We ran transition-state theory on r2SCAN on r2SCAN+rVV10 geometries on one NH3 molecule in reduced-density amorphous SiO2 (remark: not checked against measurements; the glass is a bond-switching model; uncertain by an order of magnitude or more; a real film may be far more permeable; in some cells the top is approximate, as no saddle converged, or what the saddle joins is unconfirmed, or a lower path may be missing, or one of the path's saddles is unconfirmed, so the barrier may be too low) and found that its log10 permeability in mol/(m s Pa) at 200 °C (dilute-gas limit, median of 5 cells) is -15.5, its log10 permeability in mol/(m s Pa) at 400 °C (dilute-gas limit, median of 5 cells) is -15.1 and its log10 permeability in mol/(m s Pa) at 900 °C (dilute-gas limit, median of 5 cells) is -14.6.